| Crystal | Symmetry | System | Theory | Remark | Result |
|---|---|---|---|---|---|
| Ti₄Zn₃Ga(112) slab | Pmmm, orthorhombic | - | DFT-r2SCAN | - | γ_surf 1.90 J/m^2 |
| Li4Cr3Ti3Nb2O16 | Cm | (010) surface | r2SCAN+U | - | H adsorption energy at an anion site 0.37 eV |
| ScInSe₂ | R3̄m, rhombohedral | - | the study of doping limits (r2SCAN, against HSE06's band edges) | - | n-type Fermi-level pinning position below the conduction band edge 0.90 eV; EF − EV at the p-type doping limit -0.91 eV |
| Ca5MnO6 | C2/m | - | DFT-HSE06 | - | computed band-gap energy 4.42 eV |
| Ag₂HgSiSe₄ | I4̄2m, tetragonal | - | LAK | - | computed energy gap at the LAK level 0.55 eV |
| Bi₂ZrO₅ | Pnma, orthorhombic | Sn on the Bi site (Sn_Bi) | the study of a defect (r2SCAN, against HSE06's band edges) | - | defect formation enthalpy at mid-gap EF under the growth conditions most favourable to the defect 1.24 eV |
| Zr5InPb3 | P63/mcm | (0001) surface | DFT-r2SCAN | - | γ_surf 1.45 J/m^2 |
| BaAuO₂ | C2/m, monoclinic | - | r2SCAN, averaged at 300 K, over all directions | - | mean hole effective mass mh* 1.27 mₑ |
| K2B2Se7 | C2/c | - | the study of doping limits (r2SCAN, against HSE06's band edges) | - | n-type Fermi-level pinning position below the conduction band edge 0.71 eV |
| WRu₃Si₂ | P2₁/m, monoclinic | - | DFT-r2SCAN | - | ΔHf -0.34 eV/atom |
| RbCo₃O₆ | C2/m, monoclinic | - | DFT-r2SCAN | - | net magnetization 0.00 μB/atom |
| LiCa₇Sn₄Se₁₆ | C2/m, monoclinic | - | DFT-r2SCAN | - | net magnetization 0.00 μB/atom |
| CuZn₃InS₅ | P1, triclinic | - | DFT-r2SCAN | - | ΔHf -0.84 eV/atom |
| EuO(NO3) | Aem2 | - | r2SCAN+rVV10 | - | crystal density 5.13 g cm⁻³; energy above the lowest-energy combination of other phases -13 meV per atom; cohesive energy Ec 4.70 eV/atom |
| Sc2AlB2 | Cmmm | - | DFT-r2SCAN | - | ΔHf -0.69 eV/atom |
| SnIrSe | P2₁/c, monoclinic | - | DFT-HSE06 | - | computed direct gap Eg^dir 1.27 eV; computed band gap with SOC 0.74 eV |
| Sb₄Te₃ | R3̄m, rhombohedral | - | DFT-HSE06 | - | computed band-gap energy 0.00 eV |
| sodalite-type Ca₄Al₆O₁₂Te | - | neutral Al-site vacancy (V_Al), Al-rich limit | DFT-r2SCAN | - | formation energy E_f 12.91 eV |
| Nb₂C (diniobium carbide) | Pnma, orthorhombic | - | DFT-r2SCAN | - | equilibrium crystal shape (ECS) elongation 1.04; flatness of the Wulff construction 1.03; relative area of the most exposed facet family in the Wulff construction 20 %; weighted surface energy of the Wulff shape 2.88 J/m^2; formation energy E_f of 5 nm NPs -0.272 eV/atom; Wadell sphericity of the Wulff polyhedron 0.95 |
| MgZnTeSe | R3m, rhombohedral | - | r2SCAN+rVV10 | - | compression modulus 51 GPa |
| Th2Ir6B | Fm-3m | - | DFT-r2SCAN | - | volume per atom 16.5 A^3/atom |
| hexagonal perovskite Ba₅Ta₄O₁₅ | - | - | DFT-HSE06 | - | net magnetization 0.00 μB/atom |
| CuFeO₃ | C2/m, monoclinic | - | r2SCAN+U | - | computed band-gap energy 0.00 eV |
| Mg₂Ge₂As₃P | C2, monoclinic | - | DFT-HSE06 | - | computed direct gap Eg^dir 1.77 eV; computed band gap with SOC 1.72 eV; crystal density 3.89 g cm⁻³; energy above the lowest-energy combination of other phases 13 meV per atom |
| CoRu₃ | P6̄m2, hexagonal | - | DFT-r2SCAN | - | compression modulus 291 GPa |
| AgCuHgGeTe₄ | I4̄, tetragonal | - | HSE06+D3 | - | computed direct gap Eg^dir 0.41 eV; computed band gap with SOC 0.16 eV; crystal density 6.86 g cm⁻³; energy above the lowest-energy combination of other phases 17 meV per atom |
| UCo₃Si₂ | C2/m, monoclinic | - | r2SCAN+rVV10 | - | ΔHf -0.45 eV/atom |
| MnCo₂Ga₄(011̄5) slab | R3̄m, rhombohedral | - | DFT-r2SCAN | on (01−15), N next to Ga, H to Co and Mn | final-state energy for NH₃ dissociation onto adjacent sites (r2SCAN) 0.08 eV |
| Fe₆GaAl₅(010) slab | Cmmm, orthorhombic | - | RPBE | - | ΔE_H (RPBE) -0.009 eV |
| CdSiN2 | I-42d | (101) surface | r2SCAN+rVV10 | - | γ_surf 2.29 J/m^2 |
| Ho₃CuSi₂ | Pnma, orthorhombic | - | DFT-r2SCAN | - | lowest energy change on exchanging the positions of two dissimilar atoms 1.03 eV |
| LiPd₇As₂ | I4/mmm, tetragonal | - | DFT-PBEsol | - | compression modulus 150 GPa |